With r²SCAN, we obtain for Mg on Hf's site next to interstitial H in monoclinic HfO2 (P21/c) (net spin 0 μB at charge +1 and 1 μB at charge 0) (remark: one charge is never the lowest (negative U); one vibration describes it poorly; the host also self-traps holes; from an extrapolated curve; such barriers missed their lab check, and real ones can be far lower) a classical capture barrier from the configuration-coordinate curves (hole capture at charge 0) of 0.59 eV and a Marcus capture barrier (hole capture at charge 0) of 0.64 eV. With DD-r2SCAN, we obtain for a nearest-neighbor Mg(Ga)–Cd(Ga) pair in gallium(III) nitride (M_tot = 1 μ_B at q = -1, M_tot = 0 μ_B at q = -2) (remark: the pair isn't bound at some charges; from an extrapolated curve; such barriers missed their lab check, and real ones can be far lower) a classical capture barrier from the configuration-coordinate curves (hole capture at charge -2) of 0.62 eV. Calculations on a vanadium dopant on a titanium site in rutile titania (P42/mnm, #136) (M_tot = 0 μ_B at q = +1, M_tot = 1 μ_B at q = 0) with r²SCAN (remark: depends on the cell's size; the host also self-traps holes; such barriers missed their lab check, and real ones can be far lower) yield a classical capture barrier from the configuration-coordinate curves (hole capture at charge 0) of 0.08 eV. Calculations on a P(Al) center in aluminum nitride (M_tot = 0 μ_B at q = +2, M_tot = 1 μ_B at q = +1) with HISS (remark: one charge is never the lowest (negative U); from an extrapolated curve; such barriers missed their lab check, and real ones can be far lower) yield a classical capture barrier from the configuration-coordinate curves (electron capture at charge +2) of 0.01 eV, a Marcus capture barrier (electron capture at charge +2) of 0.04 eV and a Marcus capture barrier (hole capture at charge +1) of 1.85 eV. With HSE06, we obtain for a Hf(Y) center in cubic yttria (Y site surrounded by 6 O atoms averaging 2.28 Å away, m_tot(q = +1) = 0 μB, m_tot(q = 0) = 1 μB, q = +1 not in its ground-state configuration) (remark: from an extrapolated curve; such barriers missed their lab check, and real ones can be far lower) a classical capture barrier from the configuration-coordinate curves (electron capture at charge +1) of 0.12 eV and a Marcus capture barrier (electron capture at charge +1) of 0.13 eV. With DD-r2SCAN, we obtain for a nearest-neighbor Te(Si)–Bi(Si) pair in silicon (M_tot = 0 μ_B at q = +1, M_tot = 1 μ_B at q = 0) (remark: it has rearranged away from the named sites; from an extrapolated curve; such barriers missed their lab check, and real ones can be far lower) a classical capture barrier from the configuration-coordinate curves (electron capture at charge +1) of 0.12 eV. With HISS, we obtain for Pt on Zr's site in monoclinic ZrO2 (P21/c) (net spin 1 μB at charge -3 and 0 μB at charge -4, in a metastable form at charge -3) (remark: it has rearranged away from the named sites; one charge is never the lowest (negative U); such barriers missed their lab check, and real ones can be far lower) a classical capture barrier from the configuration-coordinate curves (electron capture at charge -3) of 0.01 eV and a Marcus capture barrier (electron capture at charge -3) of 0.02 eV. With HSE06, we obtain for Bi on Al's site in α-Al2O3 (R-3c) (net spin 1 μB at charge +1 and 0 μB at charge 0) (remark: such barriers missed their lab check, and real ones can be far lower) a classical capture barrier from the configuration-coordinate curves (hole capture at charge 0) of 0.73 eV and a Marcus capture barrier (hole capture at charge 0) of 0.53 eV.